Calculated properties

LDA gives hexagonal CoTa in P-6m2 an energy of formation of 0.15 eV per atom.

SevenNet-l3i5 (machine-learned potential) predicts that monoclinic B8CoMn in P2/m has an energy of formation of -0.26 eV per atom.

SevenNet-l3i5+D3(BJ) (machine-learned potential) predicts that 4H-SiC in P63mc (started as P63mc) has an energy of formation of -0.31 eV per atom. In experiments on SiC (P63mc), the formation enthalpy is -66.6 kJ/mol, or -0.345 eV/atom (4H).

PBE predicts that rhombohedral Hg3Mg4O7 in R-3m has an energy of formation of -1.54 eV per atom.

PET-OMAD-S (machine-learned potential) predicts that trigonal MoS2Se2Sn in P3m1 (remark: doubtful: it includes the strain energy of another functional's geometry) has an energy of formation of -0.39 eV per atom.

r2SCAN gives triclinic ordered ScTa0.5Nb0.5O4 in P1 an energy of formation of -3.42 eV per atom.

PET-MAD-S 1.6 (machine-learned potential) gives epsilon-GaTe in P-6m2 (remark: doubtful: it includes the strain energy of another functional's geometry) an energy of formation of -0.45 eV per atom. Experiment gives GaTe (C2/m) a formation enthalpy of -78.8 kJ/mol (298 K, calorimetry).

PET-MAD-S 1.6 (machine-learned potential) predicts that triclinic As7Ga5In2 in P1 has an energy of formation of -0.41 eV per atom.